| formula | case | method | remark | ¹¹B isotropic HFCC [MHz] | dipolar hyperfine coupling T of ¹¹B (A∥ = a$_{iso}$ + 2T) [MHz] |
|---|---|---|---|---|---|
| hexagonal boron nitride | nitrogen on the boron site paired with a vacancy on the boron sublattice, at the measured lattice, charge -2, spin 1/2, about C1 symmetry, nucleus: B with 3 N at 1.43 to 1.47 Å, 2.46 Å from the atom with the most spin | HSE06 | in a test radical the isotropic part was over 25% off the all-electron value | -1.99 | 0.66 |